Crystal; System; Theory; Remark; Phonon thermal conductivity at 300 K with mean free paths limited to 20 nm by boundary scattering [W/mK]; Phonon thermal conductivity at 300 K with mean free paths limited to 100 nm by boundary scattering [W/mK]; Phonon thermal conductivity at 300 K with mean free paths limited to 1000 nm by boundary scattering [W/mK]
4H-silicon carbide; nickel substitutional on carbon, 4H polytype, quasi-cubic (k) C site, charge +2, Ni relaxed off the site, like an interstitial beside a vacancy, no free-carrier scattering, 1e20 defects/cm³, averaged over directions; r2SCAN + T-matrix and Boltzmann transport; "this method missed its lab check on dopants that give free carriers; the defect's scattering is probably a little low"; 22.2; 41.4; 63.5